Computed values

1. AgCl₃Co (space group Cmc2₁), 2D sheet, number of layers: 1: HSE06+D3 (remark: not the ground state) calculated bandgap energy 3.41 eV
2. NbSiZr (space group Pnma), (010) face, 5.4 Å thick film: GGA-PBEsol surface energy 2.60 J m⁻²
3. Pb₇Se₂Te₅ (space group P1̄), Sn substitutional on Pb (site 1 of 4), substituted fraction x = 1/14: AM05 (remark: doubtful: it includes the strain energy of another functional's geometry) ΔE_sub 0.22 eV
4. Mg5ZnGa4 (space group P4/mmm), neutral Zn vacancy, 40-atom cell, from the pure elements: GGA-PBEsol (remark: doubtful) defect formation enthalpy ΔHf 0.25 eV
5. MgCd5S2Se4 (space group R3), Zn substituting for Cd (next to 1 S and 3 Se), 1 in 10: r²SCAN lattice constant a 7.330 Å, c 20.63 Å, mean dopant–neighbour distance over the 4 closest atoms 2.443 Å, volumetric strain based on volume per atom -1.964 %
6. Co₃MgMnO₈ (space group C2), neutral interstitial He atom, 26-atom supercell: PBEsol0 (remark: doubtful) calculated widest gap in the density of states around EF 2.891 eV
7. Mo₄Pd₃Pt₅ (space group C2): rMS-RPBEl (remark: doubtful: it includes the strain energy of another functional's geometry) ΔHf -0.33 eV/atom
8. PtScY (space group P6̄2m), (101̄0) face, 18.3 Å thick film: r²SCAN+SOC (remark: doubtful: it includes the strain energy of another functional's geometry) surface energy 1.33 J m⁻²
9. Ag₂CoCu₃ (space group P3̄m1), (101̄0) face, 9.2 Å thick film: HSE12s calculated bandgap energy 0.00 eV
10. Al₃As₄Ga₃Sb₂ (space group Pmm2), neutral Ga on the Sb site (site 2 of 2), 24-atom supercell, referenced to the pure elements: r²SCAN defect formation enthalpy ΔHf 1.67 eV
11. MgZn₂Zr (space group Fm3̄m), (110) face, 6.9 Å thick film: GGA-PBEsol work function φ 4.47 eV
12. Cr3Si-type AlNb₃, Fe substitutional on Nb, substituted fraction x = 1/24: rev-vdW-DF2 (remark: doubtful: it includes the strain energy of another functional's geometry) ΔE_sub 0.16 eV
13. Ba2SrTi3O9 (space group Cmm2), neutral O vacancy (site 4 of 4), 30-atom cell: HSE (remark: doubtful: the moment doesn't fit the electron count, so bands are partly filled on this k-mesh) calculated widest gap in the density of states around EF 2.570 eV, calculated E_gap (HOMO-LUMO) 0.000 eV, cell spin magnetic moment 1.75 μB, maximum atom-resolved spin moment 0.234 μB
14. IrNZr₃ (space group Cmcm), neutral Zr monovacancy (14-fold site), 30-atom supercell: r²SCAN average DOS within approximately ±0.4 eV of the Fermi level 0.629 states/eV per atom
15. orthorhombic CuO₂Sr, Sb substitutional on Cu, substituted fraction x = 1/8: r²SCAN+rVV10 average DOS within approximately ±0.4 eV of the Fermi level 0.224 states/eV per atom
16. Y2Ir3Ga (space group P63/mmc), (10-10) surface, 4.7 Å film: HSE calculated bandgap energy 0.00 eV